First-principles data

When trigonal ordered WSe<sub>1.75</sub>Te<sub>0.25</sub> [P3m1, #156] (+3% biaxial strain in (0001), no Poisson relaxation) is calculated with GFN1-xTB (tight binding) (remark: doubtful), the electron effective mass is 0.73 m0. When tetragonal Cl6 Cu1 Fe1 K2 [P4/mmm, #123] is calculated with AM05, the V/N is 23.2 Å^3/atom.